Calculated properties

Formula & Space group & System & Theory & Remark & Surface energy [J/m²] \\
\hline
Cu16Hg7RuSi8Te24S8 (11-1) surface & Cm & - & r²SCAN+rVV10 & may be polar & 0.50 \\
CoZn3 & I4/mmm & (213) surface & DFT-r2SCAN & - & 1.48 \\